First-principles data

According to HISS, interstitial H in the near-interface region of the Al2O3/Al0.25Ga0.75N(0001) system (2.4 Å into the Al0.25Ga0.75N from interface 2, the N face, (000-1), of Al0.25Ga0.75N against Al2O3, bonded to 1 N at charge +1, bonded to 2 Al + 1 Ga at charge -1) (remark: one site in one model; a metastable level in HSE06; the same calculation in HSE06 missed its lab check) has an energy of the 0/-1 transition level relative to the valence-band edge of Al0.25Ga0.75N of 2.28 eV.